r2SCAN run on Sr2Rh3Si (R-3m) finished: number of electrons in occupied 4d states per Rh atom = 8.7, centre of gravity of the occupied Rh 4d states with respect to the Fermi energy = -2.05 eV, number of electrons in occupied 3p states per Si atom = 3.1, centre of gravity of the occupied Si 3p states with respect to the Fermi energy = -3.23 eV
r2SCAN run on Ni2RhPdSi2 (P4mm) finished: real dielectric function ε1(633 nm) = 5.4, Im(ε) at 633 nm = 23
r2SCAN run on Nb5Ga4 (P63/mcm) finished: elastic stiffness C11 = 319 GPa, elastic stiffness C12 = 110 GPa, elastic stiffness C13 = 91.3 GPa, elastic stiffness C33 = 318 GPa, elastic stiffness C44 = 89.4 GPa
r2SCAN run on EuF3 (P-3m1) finished: saturation magnetization = 1.13 T
r²SCAN+U run on Ba3Fe2PtO9 (P-3m1) finished: number of electrons in occupied 2p states per O atom = 5.1, centre of gravity of the occupied O 2p states with respect to the Fermi energy = -2.41 eV
r2SCAN run on SrCa3N2Br2 (Pm) finished: energy above the convex hull = 13 meV atom⁻¹, cohesive energy = 4.13 eV per atom, density = 3.83 g/cc
r2SCAN run on Ni4Zn5Ga (C2/m) finished: ε″ (interband, 3 eV) = 9.9, ε″ (interband, 5 eV) = 6.5
r2SCAN run on Ba4Au3Br (Cmmm) finished: plasma frequency = 1.62 eV, r.m.s. Fermi speed = 3.59 ×10⁵ m/s, product of electrical resistivity ρ and carrier mean free path λ = 71.4 ×10⁻¹⁶ Ω m², lowest Drude plasma frequency = 1.53 eV, max. plasma freq. = 1.77 eV, product of bulk resistivity and mean free path (ρ0λ) along the optimal axis = 64.2 ×10⁻¹⁶ Ω m²
r2SCAN run on CeNi5Sn (P6_3/mmc) finished: Ce-5d N(EF) per eV per Ce atom = 0.19, Ce-4f N(EF) per eV per Ce atom = 0.89, Ni-3d N(EF) per eV per Ni atom = 0.64, Sn-5s N(EF) per eV per Sn atom = 0.035, Sn-5p N(EF) per eV per Sn atom = 0.30
r²SCAN shifted to the HSE06 gap run on FrCuAlF6 (Imma) finished: RI (long-wavelength limit) = 1.47, clamped-ion dielectric permittivity ε(∞) = 2.17, index of refraction at 589 nm = 1.48, long-wavelength birefringence = 0.040, birefringence at a wavelength of 589 nm = 0.044, Abbe number (νd) = 93
r2SCAN run on CaCrNiP2 (I-4m2) finished: mean atomic volume = 16 Å3/atom
r2SCAN run on K2Ga3 (I4/mmm) finished: average atomic basin volume of potassium from Bader analysis = 23.4 Å³, average atomic basin volume of gallium from Bader analysis = 29.9 Å³
r2SCAN run on TmPdSn (P-62m) finished: plasma frequency = 3.29 eV, r.m.s. Fermi speed = 5.09 ×10⁵ m/s, product of electrical resistivity ρ and carrier mean free path λ = 23.8 ×10⁻¹⁶ Ω m², lowest Drude plasma frequency = 2.73 eV, max. plasma freq. = 4.20 eV, product of bulk resistivity and mean free path (ρ0λ) along the optimal axis = 14.6 ×10⁻¹⁶ Ω m²
r2SCAN run on MnCo2 (I4/mmm) finished: width of the hyperbolic region = 0.00 eV, ⟨ε2^inter⟩ (800–2500 nm) = 30
r2SCAN run on spinel lithium zinc chloride finished: energy separation between the two highest valence bands = 0.00 eV
r²SCAN + spin-orbit coupling run on AgSbH2F8 (P-1) finished: spin-orbit-induced spin splitting in the valence band = 0.00 meV, α (VB spin splitting) = 0.00 eV Å, spin splitting of the conduction band = 0.00 meV, spin-splitting coefficient αCB = 0.00 eV Å
r2SCAN run on Ti2AuGa2 (P4/mbm) finished: principal EFG component Vzz at the Ti site = -3.53 ×10²¹ V/m², Ti-site field-gradient asymmetry parameter = 0.21, magnitude of CQ(Ti) = 21.1 MHz, position of the highest-frequency peak in the titanium NQR spectrum = 4.50 MHz, principal EFG component Vzz at the Ga site = -5.14 ×10²¹ V/m², Ga-site field-gradient asymmetry parameter = 0.06
r2SCAN run on YMgCo4 (F-43m) finished: bare Drude plasma energy = 4.09 eV, position of the lowest plasmon resonance = 13.96 eV, −Re(ε)/Im(ε) at a wavelength of 633 nm = 0.60, percentage of solar radiation absorbed by an opaque slab = 36 %, fraction of daylight transmitted by a 10-nm-thick film = 26 %, ⟨ε2^inter⟩ (800–2500 nm) = 48
r2SCAN run on Ge7Si9 (P1) finished: elastic stiffness C44 = 57.9 GPa, elastic stiffness C55 = 67.2 GPa, elastic stiffness C66 = 57.9 GPa, elastic stiffness C14 = 13.3 GPa, elastic stiffness C15 = 0.0 GPa, elastic stiffness C16 = 0.0 GPa
r2SCAN run on Ta3VW (C2/m) finished: shortest V–V bond length = 2.68 Å, shortest Ta–W distance = 2.71 Å
r²SCAN+U run on Sr6MnO8 (Fm-3m) finished: mean local plus induced spin moment per Mn atom = 3 μ_B
r2SCAN run on MgNi2Ga5 (Immm) finished: Ni-3d N(EF) per eV per Ni atom = 0.36, Ga-4s N(EF) per eV per Ga atom = 0.058, Ga-4p N(EF) per eV per Ga atom = 0.27
r2SCAN run on LaAgAs2 (Fmm2) finished: real dielectric function ε1(633 nm) = 14, Im(ε) at 633 nm = 12
r2SCAN run on TaCoGe (F-43m) finished: mean atomic volume = 15 Å3/atom